First-principles data

| Formula | Case | Functional | Remark | E_elec(products) − E_elec(reactants) [eV] | Free energy of reaction, ΔGr, at 200 °C and a partial pressure of 1 bar for each gas [eV] | Free energy of reaction, ΔGr, at 300 °C and a partial pressure of 1 bar for each gas [eV] | Free energy of reaction, ΔGr, at 400 °C and a partial pressure of 1 bar for each gas [eV] |
|---|---|---|---|---|---|---|---|
| reaction Co(CH2CHCH2)(CO)3(g) + 2 SiH4(g) → CoSi2(s) + 3/4 CH3CHCH2(g) + 3/8 C2H4(g) + 3 CO(g) + 7/2 H2(g) | - | r2SCAN+rVV10//rev-vdW-DF2 | this method missed its lab check, putting depositions too far uphill | 0.52 | -2.49 | -3.07 | -3.65 |
| the reaction Ru(CO)5(g) + 5 N2O(g) → Ru(s) + 5 CO2(g) + 5 N2(g) | - | r2SCAN+rVV10//rev-vdW-DF2 | this method missed its lab check, putting depositions too far uphill | -14.59 | -17.09 | -17.57 | -18.06 |
| reaction Rh(acac)3(g) + 3/2 CH3CH2OH(g) → Rh(s) + 3 Hacac(g) + 3/2 CH3CHO(g) | Hacac: acetylacetone (enol), acac: acetylacetonate | optB88-vdW//rev-vdW-DF2 | this method missed its lab check, putting depositions too far uphill | 0.80 | -1.28 | -1.65 | -2.02 |
| reaction Mo(CH2CHCHCH2)3(g) + 16/3 O3(g) → Mo(s) + CH2CHCHCH2(g) + 8 CO2(g) + 6 H2(g) | - | optB88-vdW//rev-vdW-DF2 | this method missed its lab check, putting depositions too far uphill | -39.54 | -45.88 | -47.02 | -48.17 |
| the reaction 2 Ni(tmeda)Cl2(g) + SiH4(g) → Ni2Si(s) + 2 tmeda(g) + 4 HCl(g) | tmeda: tetramethylethylenediamine | RPBE//rev-vdW-DF2 | this method missed its lab check, putting depositions too far uphill | -0.91 | -3.44 | -3.91 | -4.38 |
| reaction Ir(acac)3(g) + 69/2 O3(g) → Ir(s) + 15 CO2(g) + 69/2 O2(g) + 21/2 H2O(g) | acac: acetylacetonate | RPBE//rev-vdW-DF2 | this method missed its lab check, putting depositions too far uphill | -122.44 | -139.06 | -142.60 | -146.06 |
| reaction 13/3 [Al(CH3)2Cl]2(g) + TiI4(g) → Al3Ti(s) + 13/3 Al(CH3)Cl2(g) + 4/3 AlI3(g) + 13 CH3(g) | - | r2SCAN+rVV10//rev-vdW-DF2 | this method missed its lab check, putting depositions too far uphill | 27.29 | 16.47 | 14.52 | 12.60 |
| the reaction 3 Ir(C2H4)2Cp(g) + 5/3 Si3H8(g) → Ir3Si5(s) + 3 CpH(g) + 6 C2H4(g) + 31/6 H2(g) | - | r2SCAN+rVV10//rev-vdW-DF2 | this method missed its lab check, putting depositions too far uphill | -6.30 | -12.40 | -13.59 | -14.76 |
| reaction Ru(acac)3(g) + 4 SiH2I2(g) → RuSi(s) + SiI4(g) + 3 CH3CHO(g) + 2 CH3CCH(g) + 2 SiI2(g) + 3 CO(g) + 9/2 H2(g) | acac: acetylacetonate | r2SCAN+rVV10//rev-vdW-DF2 | this method missed its lab check, putting depositions too far uphill | 11.25 | 2.67 | 1.09 | -0.49 |
| the reaction Nb(N(CH3)2)5(g) + Si2Cl6(g) + 1/2 H2(g) → NbSi2(s) + 5 HCN(g) + 5 CH4(g) + 6 HCl(g) | - | optB88-vdW//rev-vdW-DF2 | this method missed its lab check, putting depositions too far uphill | 10.27 | -0.48 | -2.44 | -4.40 |
| reaction 5 Mo(N(CH3)2)4(g) + 3 SiH4(g) → Mo5Si3(s) + 16 HN(CH3)2(g) + 4 CH3NCH2(g) | - | RPBE//rev-vdW-DF2 | this method missed its lab check, putting depositions too far uphill | -9.40 | -17.58 | -19.40 | -21.20 |
| the reaction Mo(C6H6)2(g) + Si2H6(g) → MoSi2(s) + 2 C6H6(g) + 3 H2(g) | - | RPBE//rev-vdW-DF2 | this method missed its lab check, putting depositions too far uphill | -3.37 | -5.09 | -5.43 | -5.76 |